When Mg on C's site next to S on C's site in C in Fd-3m (charge -1, spin 1/2, about Cs symmetry, nucleus: C with 4 C at 1.47 to 1.57 Å, 2.89 Å from the atom with the most spin, mean of 2 alike) is calculated with DFT-HSE06 (remark: this charge is never the stable one; probably depends on the cell's size), the smallest-magnitude principal component of the carbon-13 HFC tensor is 30.7 MHz, the A(¹³C) principal value (second largest in magnitude) is 31.3 MHz, the ¹³C hyperfine tensor eigenvalue with the largest absolute value is 32.7 MHz and the core polarisation term of the ¹³C isotropic HFCC is 0.88 MHz.